Calculated properties

trigonal Ga$_{2}$InN$_{6}$Sc$_{3}$ (P3m1) / r²SCAN / mass per unit volume 5.992 g/cm³ / ⟨d$_{NN}$⟩ 2.204 Å / unit cell dimension a 3.145 Å / c-axis length 15.31 Å / average nearest-neighbor distance at the 6-coordinate Ga site 2.169 Å
CsBC (P-6m2) / r²SCAN / incompressibility 108 GPa
Ag2Au2SnPbO4 (C2), +0.5% biaxial strain in the (001) plane / r²SCAN (remark: doubtful) / mean high-frequency relative permittivity 7.690 / static refractive index n(0) averaged over directions 2.773
BaO3 (Aea2), at 7.5 GPa / r²SCAN / computed band gap 3.39 eV
tetragonal Al$_{4}$AuCu$_{3}$ (P4/mmm), on the lattice of Rh3AuAl4 / r²SCAN / ⟨d$_{NN}$⟩ 2.603 Å / average nearest-neighbor distance at the 8-coordinate Cu site 2.579 Å
MoW2Ru3Ni6 (C2/m) / vdW-DF / density of states within about 0.4 eV of the Fermi energy 0.824 states/eV per atom
hexagonal CdKSb (P6$_{3}$/mmc) / r²SCAN / CBM effective mass 0.04 mₑ
InAsO4 (I41/amd) / DFT-LDA / lowest ω$_{opt}$(Γ) (< 0 if imaginary) 44.21 cm-1
rhombohedral HgPb$_{2}$S$_{5}$Sn$_{2}$ (R$\bar{3}$m) / DFT-LDA (remark: doubtful: it includes the strain energy of another functional's geometry) / ΔH$_{f}$ -0.45 eV atom⁻¹
rhombohedral N$_{6}$Nb$_{5}$Ta (R32) / GGA-PBEsol / average volume per atom 10.7 Å3/atom
Ba4SiGeTe8 (Pm) / rSCAN (remark: doubtful: it includes the strain energy of another functional's geometry) / ΔH$_{f}$ -1.24 eV atom⁻¹
tetragonal Bi$_{4}$CsMg$_{4}$Rb$_{3}$ (I4mm) / GGA-PBEsol / average volume per atom 35.7 Å3/atom